DFT results

compound; symmetry; functional; largest on-site spin moment (sphere-integrated) [μ_B]
monoclinic NaPdZr₂F₁₁; C2/m; r²SCAN; 1.47
orthorhombic K₅TcO₄F₂; Amm2; r²SCAN; 0.90
rhombohedral ordered Cr₂Se₁.₅S₁.₅; R3; r²SCAN; 2.76
tetragonal Nb₁₄WMn; P4/mmm; r²SCAN; 3.49